DFT results

formula; symmetry; case; method; E_surf [J/m²]
WIr2Al; P4/mmm; (110) surface plane, 10.0 Å thin film; r2SCAN; 3.08